DFT (r2SCAN) gives substitutional iridium (Ir_Si) in diamond cubic silicon (most favourable atomic arrangement for each defect charge) a triply degenerate eigenvalue of the elastic dipole tensor (q = +1, EF = Ev, > 0 for dilatation of the crystal) of -1.5 eV.